First-principles data

| Crystal | Case | Theory | Remark | Adsorbate binding energy Eb (more negative = stronger binding) [eV] |
|---|---|---|---|---|
| Si2H6 adsorbed on hydroxylated rutile SnO2(110), with 4.7 terminal OH and 4.7 bridging OH per nm² | coverage 0.78 per nm², intact | r2SCAN+rVV10 | not checked against measurements; depends on the slab's thickness; at best metastable, as a reacted form is lower in r2SCAN+rVV10 | -0.39 |